{"compound": "LaScAu4Zn2", "space_group": "R-3m", "method": "r2SCAN", "ε_2 at 3 eV excluding the intraband (Drude) term": 8.5, "ε_2 at 5 eV excluding the intraband (Drude) term": 7.7}
{"compound": "LaNi4Ga", "space_group": "Cmmm", "method": "r2SCAN", "shear modulus G [GPa]": 58.8, "Young's modulus [GPa]": 155, "Poisson ratio": 0.31, "density [g/cm^3]": 8.43, "bulk modulus [GPa]": 138, "universal anisotropic index": 0.38}
{"compound": "Ni5Ge", "space_group": "Cmmm", "method": "r2SCAN", "R at λ = 450 nm [%]": 62, "R at λ = 550 nm [%]": 65, "R at λ = 633 nm [%]": 66, "R at λ = 650 nm [%]": 66}
{"compound": "ordered Pt2Ga0.5Al0.5", "space_group": "Cmcm", "method": "r2SCAN", "lightness (L*)": 80, "redness (a*)": 0.00, "CIELAB b* (+ yellow, − blue)": 0.00, "chroma in the CIE L*a*b* colour space": 1}